Simulation summary

1. intermetallic Co2PdFe in #11, biaxially strained by -1.5% in the (001) plane: MACE-MPA-0 (machine-learned potential) energy relative to the unstrained cell 1.105 meV/atom, mean in-plane stress, positive in tension -1.103 GPa
2. tantalum niobium selenide (TaNbSe5) in #38: r²SCAN density of states within about 0.2 eV of the Fermi level 0.575 states/eV per atom
3. calcium zinc copper oxide (Ca8ZnCuO10) in #166: GGA-PBE density of states within about 0.4 eV of the Fermi level 0.137 states/eV per atom, spin polarisation near the Fermi level -86.82 %, largest spin moment on one atom 0.550 μB
4. Fe4Se3Te in Pmm2: GGA-PBEsol longest distance from Fe to its first shell of neighbours 2.588 Å
5. Cs2FCl in #127: LDA volume 28.4 Å³/atom
6. titanium tungsten nitride (TiWN) in #8: LAK density of states within about 0.2 eV of the Fermi level 0.322 states/eV per atom
7. Ti5CN4 in #87: GGA-PBE density of states within about 0.2 eV of the Fermi level 0.392 states/eV per atom
8. AuSb2 in Pa-3: GGA-PBE (remark: doubtful) density of states within about 0.4 eV of the Fermi level 0.491 states/eV per atom